{"compound": "Ru2CoNi3Al6", "space_group": "P3m1", "system": "neutral Al-on-Ru antisite (next to 8 Al, 3 Ni and 3 Ru), 48-atom cell, from the pure elements", "method": "r2SCAN+rVV10", "defect formation energy [eV]": 1.0}
{"compound": "BaAu₁₁Zn", "space_group": "P1̄", "system": "neutral gold vacancy (V_Au) (next to 11 Au, 1 Ba and 1 Zn), 26-atom simulation cell, with respect to the elemental phases", "method": "hybrid DFT (HSE06)", "remark": "doubtful: it includes the strain energy of another functional's geometry", "defect formation energy [eV]": 0.3}
{"compound": "Ba₃Mg₄Zn₄", "space_group": "I4̄2m", "system": "neutral magnesium-on-zinc antisite defect (Mg_Zn), 33-atom simulation cell, with respect to the elemental phases", "method": "PET-OMat-S (machine-learned potential)", "defect formation energy [eV]": 0.4}
{"compound": "La₃CdAlS₇", "space_group": "P6₃", "system": "neutral aluminum self-interstitial (Alᵢ), 24-atom simulation cell, with respect to the elemental phases", "method": "MACE-MPA-0 (machine-learned potential)", "defect formation energy [eV]": 1.9}
{"compound": "Ti2Ru4PtAl3", "space_group": "R3m", "system": "neutral Ru vacancy (site 2 of 4), 30-atom cell, from the pure elements", "method": "hybrid DFT (HSE06)", "remark": "doubtful: it includes the strain energy of another functional's geometry", "defect formation energy [eV]": 3.3}
{"compound": "ordered Sc₀.₄In₀.₂Al₀.₄N", "space_group": "Imm2", "system": "neutral scandium-on-aluminum antisite defect (Sc_Al) (site 1 of 2), 50-atom simulation cell, with respect to the elemental phases", "method": "MACE-MPA-0 (machine-learned potential)", "defect formation energy [eV]": -1.4}
{"compound": "IrAg₈", "space_group": "I4/mmm", "system": "neutral silver vacancy (V_Ag) (next to 11 Ag and 1 Ir), supercell size: 27 atoms, chemical potential limit: Ir-rich", "method": "DFT-PBEsol", "defect formation energy [eV]": 1.4}
{"compound": "Nb₅C₂", "space_group": "P1̄", "system": "neutral niobium vacancy (V_Nb) (site 1 of 3), supercell size: 28 atoms, chemical potential limit: C-rich", "method": "hybrid DFT (HSE06)", "remark": "doubtful: it includes the strain energy of another functional's geometry", "defect formation energy [eV]": 3.9}
{"compound": "NiAl₈", "space_group": "I4/mmm", "system": "neutral nickel-on-aluminum antisite defect (Ni_Al) (next to 11 Al and 1 Ni), supercell size: 27 atoms, chemical potential limit: Ni-rich", "method": "hybrid DFT (HSE06)", "remark": "doubtful: it includes the strain energy of another functional's geometry", "defect formation energy [eV]": -1.0}
{"compound": "SnGeSiO₆", "space_group": "P312", "system": "neutral oxygen self-interstitial (Oᵢ), 27-atom simulation cell, with respect to the elemental phases", "method": "hybrid DFT (HSE06)", "remark": "doubtful: it includes the strain energy of another functional's geometry", "defect formation energy [eV]": 4.0}
{"compound": "Ti₂W₂N₃", "space_group": "I4/mmm", "system": "neutral tungsten self-interstitial (Wᵢ), 35-atom simulation cell, with respect to the elemental phases", "method": "DFT (r2SCAN)", "remark": "doubtful", "defect formation energy [eV]": 9.9}
{"compound": "Y₆BiSe₅", "space_group": "C2/m", "system": "neutral nitrogen in an interstitial position (Nᵢ), 36-atom simulation cell, with respect to the elemental phases", "method": "DFT (LDA)", "remark": "doubtful: it includes the strain energy of another functional's geometry", "defect formation energy [eV]": -2.2}
{"compound": "ordered In₀.₅Ga₀.₃₇₅Al₀.₁₂₅Se", "space_group": "P4̄2m", "system": "neutral indium vacancy (V_In), 32-atom simulation cell, with respect to the elemental phases", "method": "DFT (LDA)", "remark": "doubtful: it includes the strain energy of another functional's geometry", "defect formation energy [eV]": 1.4}
{"compound": "Au2Ag5Al", "space_group": "Pbam", "system": "neutral Au vacancy, 32-atom cell, from the pure elements", "method": "PET-MAD-S 1.6 (machine-learned potential)", "defect formation energy [eV]": 1.3}
{"compound": "AuAgIn", "space_group": "I4mm", "system": "neutral silver vacancy (V_Ag), 27-atom simulation cell, with respect to the elemental phases", "method": "DFT (r2SCAN)", "defect formation energy [eV]": 0.1}
{"compound": "Pt3Cu2Al10", "space_group": "C2/m", "system": "neutral Cu vacancy, 45-atom cell, from the pure elements", "method": "hybrid DFT (HSE06)", "remark": "doubtful: it includes the strain energy of another functional's geometry", "defect formation energy [eV]": 1.4}
{"compound": "Ba₂SnTe₃", "space_group": "P3̄m1", "system": "neutral tellurium vacancy (V_Te) (next to 6 Ba), 24-atom simulation cell, with respect to the elemental phases", "method": "MACE-MPA-0 (machine-learned potential)", "defect formation energy [eV]": 3.1}
{"compound": "CoPt2Ni", "space_group": "Pmm2", "system": "neutral Co vacancy, 32-atom cell, from the pure elements", "method": "r2SCAN+rVV10", "remark": "doubtful: it includes the strain energy of another functional's geometry", "defect formation energy [eV]": 1.6}
{"compound": "Zr₂V₃Pt", "space_group": "P6₃/mmc", "system": "neutral platinum-on-zirconium antisite defect (Pt_Zr), 36-atom simulation cell, with respect to the elemental phases", "method": "DFT (r2SCAN)", "defect formation energy [eV]": 0.0}
{"compound": "ordered Cd₀.₇₅Zn₀.₂₅Te", "space_group": "Pmc2₁", "system": "neutral tellurium vacancy (V_Te) (site 4 of 4), 32-atom simulation cell, with respect to the elemental phases", "method": "DFT (r2SCAN)", "defect formation energy [eV]": 3.0}
{"compound": "Zr₃PdAu₂Zn₃", "space_group": "P6̄2m", "system": "neutral hydrogen in an interstitial position (Hᵢ), 27-atom simulation cell, with respect to the elemental phases", "method": "PET-OMAD-S (machine-learned potential)", "defect formation energy [eV]": -0.1}
{"compound": "ordered GaTe₀.₂₅Se₀.₇₅", "space_group": "Pmn2₁", "system": "neutral tellurium vacancy (V_Te), 32-atom simulation cell, with respect to the elemental phases", "method": "rVV10", "defect formation energy [eV]": 2.0}
{"compound": "PdCuIn₄", "space_group": "I422", "system": "neutral copper vacancy (V_Cu), 24-atom simulation cell, with respect to the elemental phases", "method": "hybrid DFT (HSE06)", "remark": "doubtful: it includes the strain energy of another functional's geometry", "defect formation energy [eV]": 0.6}
{"compound": "Rh₃IrGe₄", "space_group": "Pm", "system": "neutral germanium-on-iridium antisite defect (Ge_Ir), 32-atom simulation cell, with respect to the elemental phases", "method": "DFT-PBEsol", "defect formation energy [eV]": 1.1}
{"compound": "PdAu2In", "space_group": "P4/mmm", "system": "neutral Pd vacancy, 32-atom cell, from the pure elements", "method": "DFT (r2SCAN)", "defect formation energy [eV]": 0.8}
{"compound": "ordered Sr₀.₂₅Ca₀.₇₅Zn₂", "space_group": "P3m1", "system": "neutral zinc vacancy (V_Zn) (site 4 of 4), 36-atom simulation cell, with respect to the elemental phases", "method": "DFT (LDA)", "remark": "doubtful: it includes the strain energy of another functional's geometry", "defect formation energy [eV]": 1.4}
{"compound": "TaRhCoZn", "space_group": "F4̄3m", "system": "neutral tantalum-on-cobalt antisite defect (Ta_Co), 32-atom simulation cell, with respect to the elemental phases", "method": "DFT-PBEsol", "defect formation energy [eV]": 1.2}
{"compound": "NaAuS", "space_group": "P6₃/mmc", "system": "neutral gold vacancy (V_Au), 24-atom simulation cell, with respect to the elemental phases", "method": "DFT-PBEsol", "remark": "doubtful: the cell's symmetry or starting geometry may have kept it from a lower structure", "defect formation energy [eV]": -0.3}
{"compound": "MgZr3N", "space_group": "Pmmm", "system": "neutral N vacancy, 30-atom cell, from the pure elements", "method": "DFT-PBEsol", "defect formation energy [eV]": 4.4}
{"compound": "Ni₆BSi₂", "space_group": "P31m", "system": "neutral nickel vacancy (V_Ni) (13-fold site), 27-atom simulation cell, with respect to the elemental phases", "method": "MS-B86bl", "remark": "doubtful: it includes the strain energy of another functional's geometry", "defect formation energy [eV]": 1.2}
{"compound": "VPt₄Pd₂", "space_group": "C2/m", "system": "neutral palladium-on-platinum antisite defect (Pd_Pt) (next to 4 Pd, 6 Pt and 2 V), 28-atom simulation cell, with respect to the elemental phases", "method": "MACE-MPA-0 (machine-learned potential)", "defect formation energy [eV]": 0.1}
{"compound": "ordered AlP₀.₂Sb₀.₈", "space_group": "Imm2", "system": "neutral antimony-on-aluminum antisite defect (Sb_Al) (next to 2 P and 2 Sb), 70-atom simulation cell, with respect to the elemental phases", "method": "hybrid DFT (HSE06)", "remark": "doubtful: it includes the strain energy of another functional's geometry", "defect formation energy [eV]": 1.6}